DFT results

According to MN12-SX, the Sc-Mo-Al compound Sc2MoAl3 (#166) has a density of states within about 0.4 eV of the Fermi energy of 0.490 states/eV per atom.
At the PET-OMAD-S (machine-learned potential) level, In5CP4 (I4/m) shows a bulk elastic modulus of 82 GPa.
At the r²SCAN level, the Mg-In-Sn compound Mg12InSn3 (#123) shows a density of states within about 0.4 eV of the Fermi energy of 0.322 states/eV per atom.
According to HSEsol, the (101) surface of Ra2TeF2 (I4/mmm) (8.5 Å film) has a calculated band gap Eg of 2.1 eV.
According to r²SCAN, a (010)-oriented surface of lithium cadmium indium selenide (LiCdInSe3) (#8) (film thickness 10.5 Å) has an IP of 6.1 eV.
According to OFR2, neutral platinum on the yttrium site in Y-Pt-Zn compound YPt2Zn (#123) (periodic cell with 32 atoms) has a density of states within about 0.4 eV of the Fermi energy of 0.305 states/eV per atom.
At the PET-OMAD-S (machine-learned potential) level, a strontium-on-barium substitution in Ba-Au-In compound BaAu2In (#166) (1 out of 8) shows a substitution energy of 0.0 eV.
According to HISS, a (100)-cut slab of Ru-Rh compound Ru5Rh (film thickness ca. 12 Å, Miller–Bravais indices {10-11} in the hexagonal parent, Ag substitution at the outermost Ru positions) has a calculated band gap Eg of 0.0 eV.
According to r²SCAN, a silver-on-platinum substitution in platinum palladium phosphide (PtPd3P) (#12) (1 out of 6) has a substitution energy of 0.6 eV.
At the HSE06 level, a neutral Mg vacancy in K2Mg2Si2O7 (P-31m) (39-atom cell, from the pure elements) (remark: doubtful: it includes the strain energy of another functional's geometry) shows an E_form of 10.7 eV.
At the PBEsol level, MnFeAl2 (Cmcm) shows a density of states within about 0.2 eV of the Fermi energy of 0.885 states/eV per atom, a spin polarisation in the vicinity of the Fermi level of -74.31 %, a Voigt–Reuss–Hill shear modulus of 71.06 GPa, a VRH Young's modulus of 187.0 GPa, a largest local magnetic moment (spin contribution) of 2.080 μB and a νH of 0.316.
According to PET-OMat-S (machine-learned potential), a (100)-oriented surface of Ca-In-Ga compound CaIn2Ga2 (#139) (film thickness 9.1 Å) has a γ_surf of 0.4 J/m².
At the PBEsol+DMFT level, a (10-10)-oriented surface of Sc-Ti-Zn compound Sc2TiZn6 (#191) (film thickness 6.4 Å) shows a calculated band gap Eg of 0.0 eV.
According to PBEsol, the Co-Pt-Al compound Co5PtAl8 (#10) has a ΔEf of -0.6 eV atom⁻¹.
According to optB88-vdW, the (001) surface of Zr4Al (I4/m) (6.4 Å film) has an electron work function of 3.2 eV.
At the LDA level, NaFeSe2O8 (#12) shows a largest local magnetic moment (spin contribution) of 3.949 μB.
According to HSE06, the (110) surface of KTlSe3 (Cmc21) (18.0 Å film) has a calculated direct band gap of 1.565 eV.
At the r²SCAN level, a (110)-oriented surface of Sr-Mg-Y compound SrMg2Y (#123) (film thickness 11.1 Å) shows an avg. NN distance rNN of 3.309 Å, a z_max − z_min of the slab's atomic positions of 9.108 Å and a shortest interatomic distance of 3.152 Å.
At the r²SCAN+rVV10+SOC level, hafnium zirconium titanium sulfide (HfZrTi2S8) (#2) (remark: doubtful: it includes the strain energy of another functional's geometry) shows a mixing energy relative to ZrTiS4 and HfTiS4 in the C2/m structure of 0.182 meV atom⁻¹.
According to PET-OMat-S (machine-learned potential), the Ti-Cu-Al compound Ti2CuAl2 (#42) has an atomic volume of 15 Å³ per atom.
According to r²SCAN+D3(BJ), neutral yttrium on the scandium site (site 2 of 2) in yttrium scandium indium nitride (Y3Sc2In2N7) (#160) (42-atom cell, chemical potentials of the pure elements) has an E_form of 0.3 eV.
At the GFN1-xTB (tight binding) level, InGaAl6P4As4 (#44) shows a Voigt–Reuss–Hill shear modulus of 29.76 GPa, a VRH Young's modulus of 77.37 GPa, a largest normal-mode wavenumber at the simulation cell's Brillouin-zone center of 388.4 cm^-1, a mixing energy relative to InAl3P2As2 and GaAl3P2As2 in the Amm2 structure of -10.55 meV atom⁻¹, a νH of 0.300 and a Vickers hardness (empirical model) of 4.494 GPa.
At the PBEsol+U+D4 level, a fluorine-on-oxygen substitution (site 2 of 3) in sodium neptunium oxide (Na3NpO4) (#69) (1 out of 16) shows a total magnetization of the cell of 9 μB and a largest local magnetic moment (spin contribution) of 2.122 μB.
At the r²SCAN level, neutral iron on the lithium site in lithium lanthanum iron oxide (LiLa2FeO6) (#148) (periodic cell with 40 atoms) (remark: not the ground state) shows an avg. 1NN radial relaxation around the defect (+ outward, − inward) of -0.157 Å and a maximum host-atom displacement of 0.226 Å.